Calculated properties

Compound; Space group; Functional; Density ρ [g cm⁻³]; Energy relative to competing phases [meV atom⁻¹]; Crystal binding energy relative to isolated atoms [eV atom⁻¹]; N(E_F) [per eV per atom]
Sn2Mo3Ti; P42/mmc; r²SCAN; 9.19; 186; 4.62; 0.56